Q: What does r2SCAN, harmonic give for SrMg4Ge2 (P42/mnm)?
A: The root-mean-square displacement of Ge along one axis at 298 K by r2SCAN is 0.0985 Å.